Simulation summary

zinc mercury sulfide (Zn5HgS6) [P1, #1] by PBEsol+D3(BJ) → hole conductivity effective mass (directional harmonic mean) 0.504 m0
PbRuO3 [P21/m], at 4 GPa by DFT (LDA) (remark: doubtful) → hole conductivity effective mass (directional harmonic mean) 1.573 m0
barium scandium oxide (BaSc4O7) [Pmmn, #59] by mBJ (remark: doubtful) → hole conductivity effective mass (directional harmonic mean) 4.219 m0
SnBi2TeSe4 [P1, #1] by OFR2 (remark: doubtful) → hole conductivity effective mass (directional harmonic mean) 0.499 m0
o-hafnium(IV) oxide [Pca21, #29], -1.5% uniaxial strain along [001] by mBJ → hole conductivity effective mass (directional harmonic mean) 2.117 m0
CSe [Pnma, #62] by LMBJ (remark: doubtful) → hole conductivity effective mass (directional harmonic mean) 7.045 m0
silver scandium aluminum selenide (AgSc4AlSe8) [P-42m, #111] by DFT (r2SCAN) → hole conductivity effective mass (directional harmonic mean) 1.184 m0, arithmetic mean of the Voigt and Reuss shear moduli 8.31 GPa, E_VRH 22.26 GPa, elastic tensor component C11 33.60 GPa, elastic tensor component C12 20.57 GPa
barium zirconium titanium oxide (Ba2ZrTiO6) [P4/mmm, #123] by DFT-PBEsol (remark: doubtful) → hole conductivity effective mass (directional harmonic mean) 1.245 m0
hexagonal strontium nickelate, at 9 GPa by TASK → hole conductivity effective mass (directional harmonic mean) 3.487 m0
C7H4F2Se [P21/m, #11] by HISS+SOC (remark: doubtful) → hole conductivity effective mass (directional harmonic mean) 1.318 m0
C2H9N4O4P [Cc, #9], at 1 GPa by r²SCAN+D4 (remark: doubtful) → hole conductivity effective mass (directional harmonic mean) 4.625 m0
SrCa3O12 [C2] by DFT (LDA) → hole conductivity effective mass (directional harmonic mean) 2.068 m0
delafossite copper indium oxide by r²SCAN+rVV10 (remark: doubtful) → hole conductivity effective mass (directional harmonic mean) 3.207 m0
lithium silver thallium selenide (LiAg2TlSe2) [P-3m1, #164] by GAM (remark: doubtful: the gap is so narrow that the bands may be inverted) → hole conductivity effective mass (directional harmonic mean) 0.105 m0
SnGa4Te7 [Pc] by DFT-PBEsol → hole conductivity effective mass (directional harmonic mean) 0.411 m0
Ge2Bi2Se5, 2D form by TPSS (remark: doubtful) → hole conductivity effective mass (directional harmonic mean) 0.959 m0